Computed values

Q: What does DFT (r2SCAN) give for La2Pd (C2/m)?
A: The magnetic moment per atom is 0.21 Bohr magnetons per atom.

Task: estimate the DFT (r2SCAN) result for a (100) slab of monoclinic NiIrP<sub>6</sub> (C2/m, monoclinic).
Answer: work function Φ 5.70 eV

Q: What does RPBE give for the (01-12) surface of AuInS2 (R-3m) (slab: large) (remark: relaxed again to a volume 8% larger than its try's)?
A: The H<sub>2</sub>O adsorption energy (RPBE) is -0.29 eV.

Q: What does OFR2 give for rock-salt MnN (Fm-3m)?
A: The magnetic moment per atom is 0.00 Bohr magnetons per atom.

Task: estimate the hybrid DFT (HSE06) result for orthorhombic Zn<sub>2</sub>GaO<sub>2</sub>N (Cmc2<sub>1</sub>, orthorhombic).
Answer: magnetic moment per atom 0.00 Bohr magnetons per atom

Task: estimate the DFT (r2SCAN) result for Heusler Co<sub>2</sub>ZrSn (Fm-3m, cubic).
Answer: formation enthalpy -0.39 eV atom⁻¹

Task: estimate the DFT (r2SCAN) result for cubic Yb<sub>2</sub>V<sub>2</sub>O<sub>7</sub> (Fd-3m, cubic).
Answer: D<sub>calc</sub> 7.58 g cm⁻³, energy of cohesion 6.09 eV atom⁻¹ and DOS at the Fermi level 0.795 per eV per atom

Q: What does DFT (r2SCAN) give for MoTeO6 (R-3)?
A: The D<sub>calc</sub> is 5.50 g cm⁻³, the energy relative to the most stable decomposition products is 56 meV/atom and the energy of cohesion is 4.56 eV atom⁻¹.

Q: What does DFT-PBEsol give for hexagonal Ti<sub>4</sub>Ag<sub>2</sub>Au<sub>3</sub>C<sub>3</sub> (P6<sub>3</sub>/mmc, hexagonal)?
A: The D<sub>calc</sub> is 10.53 g cm⁻³, the energy relative to the most stable decomposition products is 18 meV/atom and the DOS at the Fermi level is 0.32 per eV per atom.

Task: estimate the r2SCAN+U result for orthorhombic Mg<sub>5</sub>Ni<sub>2</sub>O<sub>8</sub> (Immm, orthorhombic).
Answer: largest site-resolved magnetic moment 1.70 μB, magnetization 0.00 T and energy advantage of parallel spin alignment over the best alternative arrangement -4 meV per magnetic atom

Task: estimate the DFT (LDA) result for Zr3Te2 (I4/mmm).
Answer: magnetic moment per atom 0.00 Bohr magnetons per atom

Task: estimate the DFT (r2SCAN) result for cubic Au<sub>2</sub>Al<sub>3</sub>Si (Pn-3m, cubic).
Answer: average volume per atom 17.8 Å³ per atom

Task: estimate the the study of doping limits (r2SCAN+rVV10, against HSE06's band edges) result for orthorhombic Cs<sub>2</sub>NiTe<sub>2</sub> (Cmmm, orthorhombic).
Answer: Fermi-level limit for hole doping, measured upward from the top of the valence band -0.95 eV and n-type doping limit below the CBM 0.49 eV

Task: estimate the hybrid DFT (HSE06) result for Ba3H2Si2O6 (Pmn21).
Answer: calculated bandgap energy 6.55 eV

Q: What does G0W0 from r2SCAN (with r2SCAN's spin-orbit coupling added) give for tetragonal Zn<sub>2</sub>SnGeP<sub>4</sub> (I-4, tetragonal)?
A: The calculated lowest direct G₀W₀ quasiparticle gap including SOC is 1.98 eV and the calculated E<sub>g</sub>,dir − E<sub>g</sub> (G0W0+SOC) is 0.07 eV.

Q: What does r2SCAN+rVV10 give for monoclinic Ag<sub>2</sub>Ga<sub>2</sub>TeSe<sub>3</sub> (C2, monoclinic)?
A: The B<sub>0</sub> is 56 GPa.

Q: What does DFT (r2SCAN) give for orthorhombic Y<sub>2</sub>BiInO<sub>7</sub> (C222<sub>1</sub>, orthorhombic)?
A: The magnetic moment per atom is 0.00 Bohr magnetons per atom.

Q: What does r2SCAN+rVV10 give for TaNi5Bi2 (I4/mmm)?
A: The average volume per atom is 16.3 Å³ per atom.

Task: estimate the DFT (r2SCAN) result for a (0001) slab of rhombohedral Ni<sub>2</sub>Pt<sub>3</sub> (R-3m, rhombohedral).
Answer: work function Φ 5.18 eV

Task: estimate the r2SCAN (on a learned potential's structures, which DFT didn't relax again where its forces were small, with any size correction from that potential's own relaxations) result for trigonal BiAlTeO<sub>6</sub> (P312, trigonal).
Answer: O vacancy migration barrier along the lowest-energy path 1.83 eV

Q: What does r2SCAN+rVV10 give for a (100) slab of orthorhombic Cs<sub>2</sub>CaLu<sub>4</sub>Te<sub>8</sub> (Pmma, orthorhombic)?
A: The semilocal ionization energy is 1.16 eV and the semilocal electron affinity χ = E<sub>vac</sub> − E<sub>C</sub> is -0.13 eV.

Q: What does DFT (r2SCAN) give for a (101) slab of orthorhombic Mn<sub>4</sub>SiB<sub>4</sub> (Immm, orthorhombic)?
A: The surface energy per unit area is 2.03 J/m2.

Q: What does r2SCAN+rVV10 give for monoclinic KZr<sub>6</sub>C<sub>4</sub>Te<sub>4</sub> (P2/m, monoclinic)?
A: The D<sub>calc</sub> is 6.05 g cm⁻³, the energy relative to the most stable decomposition products is 90 meV/atom, the energy of cohesion is 6.17 eV atom⁻¹ and the DOS at the Fermi level is 0.38 per eV per atom.

Task: estimate the DFT (r2SCAN) result for MnTi2O6 (Pnnm).
Answer: B<sub>0</sub> 235 GPa